First-principles data

We ran PBEsol on rescaled r²SCAN geometries on F migration by the interstitial mechanism in Ti2AlC (P63/mmc) (remark: not checked against measurements) and found that its classical (001) in-plane migration barrier (no ZPE) is 1.01 eV and its E_m in the (001) plane (incl. r2SCAN ZPE) is 1.01 eV. We ran PBEsol on rescaled r²SCAN geometries on diffusion of interstitial carbon in N1 Nb2 (P-31m) (at rest C takes a site of N and pushes that atom out) (remark: not checked against measurements; the lowest interstitial has a host atom off its site, which may take a high barrier to reach; in the undisturbed crystal it would dissolve less, bind to vacancies more strongly and perhaps move faster; reaching this path from the most stable site may cost more) and found that its classical (001) in-plane migration barrier (no ZPE) is 3.18 eV and its E_m in the (001) plane (incl. r2SCAN ZPE) is 3.14 eV.